First-principles data

compound  space group  system  method  result
HfRuBr$_6$  #162  at the lattice parameters of HfRuI$_6$  B1WC  theoretical E$_{gap}$ 2.89 eV
Sc2PSe  Pmmn  -0.75% biaxial strain in the (001) plane  PET-OMat-S (machine-learned potential)  cell volume per atom 19.5 Å3/atom